First-principles data

Compound & Symmetry & Theory & Result \\
\hline
MnTiF$_6$·6H$_2$O & #148 & r²SCAN+U+rVV10 & field gradient Vzz (F) 4.69 ×10²¹ V/m²; field gradient's asymmetry (F) 0.44 \\
BaTiO3 & P63/mmc & r²SCAN shifted to the HSE06 gap & onset of direct absorption at 1 per μm 3.73 eV; computed onset above band gap 0.41 eV; onset of direct absorption at 10 per μm 4.26 eV; direct absorption at 589 nm 0.00 per μm; efficiency of an ideal solar cell 0.5 μm thick by direct absorption 0.6 % \\